| compound | space group | system | functional | remark | result |
|---|---|---|---|---|---|
| GaNi₆W | P4/mmm, no. 123 | neutral W vacancy (V(W)), relative to the pure elements, supercell of 32 atoms | r2SCAN+SOC | - | E_form 0.93 eV |
| Sn3PtS7Se | Cm | Sb substituting for Sn (next to 6 S), 1 in 6 | GGA-PBEsol | doubtful: the moment doesn't fit the electron count, so bands are partly filled on this k-mesh | net spin magnetisation per cell 0.628 Bohr magnetons; maximum site-projected spin moment 0.084 Bohr magnetons |
| HfAgKF₆ | P312, no. 149 | - | optB88-vdW | - | theoretical width of the largest electronic gap close to E_F 3.269 eV; theoretical energy of the lowest unoccupied state relative to the highest occupied state 3.269 eV |
| Zr₂HfS₂Te₄ | Cm, no. 8 | - | r2SCAN+D3(BJ) | - | formation energy per atom -1.30 eV per atom |
| ZnCoIrZr | F4̄3m, no. 216 | (110)-oriented surface, film thickness 8.7 Å | r²SCAN | - | D(E) averaged from about 0.2 eV below to about 0.2 eV above E_F 0.618 states/eV per atom |
| CoSrAsO₆ | P312, no. 149 | (112̄0)-oriented surface, film thickness 4.9 Å | GGA-PBEsol | - | electron affinity χ 6.17 eV |
| Bi₂SSe₂ | R3m, no. 160 | free-standing 2D crystal, 1L nanosheet | rVV10 | - | theoretical direct gap E_g,dir 1.370 eV |
| InTi₄GeN₂ | P6̄m2, no. 187 | - | MS1 | - | D(E) averaged from about 0.4 eV below to about 0.4 eV above E_F 0.519 states/eV per atom |
| Ag₃PSe₄ | Pmn2₁, no. 31 | Ru on the P site (Ru(P)), 1 in every 4 substituted | HSE | doubtful: it includes the strain energy of another functional's geometry | substitution energy 1.09 eV |
| BiSn₅Cu₅Au | P1, no. 1 | - | r²SCAN | - | D(E) averaged from about 0.4 eV below to about 0.4 eV above E_F 0.360 states/eV per atom |
| antiperovskite La3InO | Pm-3m | neutral O vacancy, 40-atom cell | GGA-PBEsol | - | D(E) averaged from about 0.4 eV below to about 0.4 eV above E_F 0.787 states/eV per atom |
| HfTaCN | P3m1 | - | PET-MAD-S 1.6 (machine-learned potential) | - | volume 11.3 Å³/atom |